First-principles data

Calculations on rhombohedral P2 Sc1 Ta1 [R3m] with DFT (r2SCAN) yield an elastic constant C11 of 248 GPa, an elastic constant C12 of 80.5 GPa, an elastic constant C13 of 101 GPa, an elastic constant C33 of 259 GPa, an elastic constant C44 of 118 GPa and an elastic constant C14 of -20.8 GPa.

Calculations on trigonal Ba3 Cr2 Nb1 O9 [P-3m1] with r²SCAN+U yield an elastic constant C11 of 323 GPa, an elastic constant C12 of 101 GPa, an elastic constant C13 of 89.2 GPa, an elastic constant C33 of 338 GPa, an elastic constant C44 of 98.3 GPa and an elastic constant C14 of 15.5 GPa.

With r²SCAN+rVV10, we obtain for triclinic C14H18Br2N2Pd [P-1] an elastic constant C45 of -1.4 GPa, an elastic constant C46 of 0.1 GPa and an elastic constant C56 of -0.3 GPa.

With r²SCAN+rVV10, we obtain for tetragonal copper aluminum selenide (CuAlSe2) [P42/m] an elastic constant C11 of 26.1 GPa, an elastic constant C12 of 15.3 GPa, an elastic constant C13 of 5.7 GPa, an elastic constant C33 of 56.8 GPa, an elastic constant C44 of 4.1 GPa and an elastic constant C66 of 15.1 GPa.

With DFT (r2SCAN), we obtain for tetragonal C3 Sn4 Y10 [I4/mmm] an elastic constant C11 of 175 GPa, an elastic constant C12 of 29.5 GPa, an elastic constant C13 of 34.2 GPa, an elastic constant C33 of 164 GPa, an elastic constant C44 of 41.5 GPa and an elastic constant C66 of 56.8 GPa.

Calculations on MnSnO3 [Pnma] with r²SCAN+U yield an elastic constant C44 of 79.6 GPa, an elastic constant C55 of 82.4 GPa and an elastic constant C66 of 76.8 GPa.

Calculations on monoclinic Co1 Ni1 O8 P2 [P21/m] with r²SCAN+U yield an elastic constant C44 of 54.0 GPa, an elastic constant C55 of 56.4 GPa, an elastic constant C66 of 37.9 GPa, an elastic constant C15 of 2.2 GPa, an elastic constant C25 of -4.3 GPa and an elastic constant C35 of -3.7 GPa.

Calculations on hexagonal Al3 Ru1 Sn2 Y3 [P-62m] with DFT (r2SCAN) yield an elastic constant C11 of 130 GPa, an elastic constant C12 of 43.0 GPa, an elastic constant C13 of 59.5 GPa, an elastic constant C33 of 172 GPa and an elastic constant C44 of 79.7 GPa.

Calculations on monoclinic B4 Ba7 Se13 [C2/c] with r²SCAN+rVV10 yield an elastic constant C46 of -0.5 GPa.

With DFT (r2SCAN), we obtain for monoclinic C19 Er10 Ru10 [Cm] an elastic constant C46 of 0.0 GPa.

Calculations on rhombohedral Ga1 O6 Sc3 [R-3] with DFT (r2SCAN) yield an elastic constant C15 of 15.1 GPa.

Calculations on monoclinic Ga1 Sc4 Se2 Te1 [P2/m] with DFT (r2SCAN) yield an elastic constant C44 of 56.8 GPa, an elastic constant C55 of 54.6 GPa, an elastic constant C66 of 47.3 GPa, an elastic constant C15 of -12.1 GPa, an elastic constant C25 of 16.6 GPa and an elastic constant C35 of 5.1 GPa.

With DFT (r2SCAN), we obtain for monoclinic Cd1 Ge2 Na2 S6 [Cc] an elastic constant C11 of 32.9 GPa, an elastic constant C12 of 19.9 GPa, an elastic constant C13 of 14.1 GPa, an elastic constant C22 of 47.4 GPa, an elastic constant C23 of 18.8 GPa and an elastic constant C33 of 53.0 GPa.

With DFT (r2SCAN), we obtain for tetragonal N2 Ti1 V1 [P4/mmm] an elastic constant C11 of 520 GPa, an elastic constant C12 of 189 GPa, an elastic constant C13 of 126 GPa, an elastic constant C33 of 623 GPa, an elastic constant C44 of 175 GPa and an elastic constant C66 of 242 GPa.

With DFT (r2SCAN), we obtain for cubic La6 Mg23 Sb1 [Fm-3m] an elastic constant C11 of 60.6 GPa, an elastic constant C12 of 29.0 GPa and an elastic constant C44 of 29.5 GPa.

Calculations on monoclinic Ga2 Ni1 Y2 [C2/m] with DFT (r2SCAN) yield an elastic constant C46 of 13.1 GPa.

With r²SCAN+rVV10, we obtain for orthorhombic C1 Fe1 La2 [Immm] an elastic constant C44 of 8.5 GPa, an elastic constant C55 of 8.9 GPa and an elastic constant C66 of 19.7 GPa.

With r²SCAN+U, we obtain for triclinic La3 Mo2 O10 [P1] an elastic constant C45 of -4.9 GPa, an elastic constant C46 of -4.4 GPa and an elastic constant C56 of 2.3 GPa.

Calculations on Ti3AgZn4 [Pmmm] with DFT (r2SCAN) yield an elastic constant C11 of 112 GPa, an elastic constant C12 of 107 GPa, an elastic constant C13 of 110 GPa, an elastic constant C22 of 186 GPa, an elastic constant C23 of 39.3 GPa and an elastic constant C33 of 192 GPa.

With DFT (r2SCAN), we obtain for monoclinic La2 Pd1 Zn1 [P21/m] an elastic constant C11 of 60.5 GPa, an elastic constant C12 of 45.2 GPa, an elastic constant C13 of 49.7 GPa, an elastic constant C22 of 73.3 GPa, an elastic constant C23 of 39.6 GPa and an elastic constant C33 of 54.2 GPa.

With r²SCAN+rVV10, we obtain for monoclinic Ir1 Te4 V1 [Cm] an elastic constant C44 of 22.9 GPa, an elastic constant C55 of 14.0 GPa, an elastic constant C66 of 27.2 GPa, an elastic constant C15 of -3.3 GPa, an elastic constant C25 of -2.8 GPa and an elastic constant C35 of -18.3 GPa.

Calculations on monoclinic Ir2 Ni4 Sr3 [C2/m] with DFT (r2SCAN) yield an elastic constant C11 of 124 GPa, an elastic constant C12 of 35.1 GPa, an elastic constant C13 of 37.8 GPa, an elastic constant C22 of 222 GPa, an elastic constant C23 of 56.0 GPa and an elastic constant C33 of 114 GPa.

With r²SCAN+U, we obtain for monoclinic F2 Na9 O20 Si4 U3 [P2/m] an elastic constant C44 of 25.3 GPa, an elastic constant C55 of 30.9 GPa, an elastic constant C66 of 38.7 GPa, an elastic constant C15 of -2.6 GPa, an elastic constant C25 of 1.5 GPa and an elastic constant C35 of -0.4 GPa.

With DFT (r2SCAN), we obtain for tetragonal Au1 Zr2 [I4/mmm] an elastic constant C11 of 192 GPa, an elastic constant C12 of 80.8 GPa, an elastic constant C13 of 112 GPa, an elastic constant C33 of 159 GPa, an elastic constant C44 of 68.6 GPa and an elastic constant C66 of 38.2 GPa.